DFT results

MnNb2N3 (space group Cmcm) | r²SCAN | magnetization M: 0.00 Bohr magnetons per atom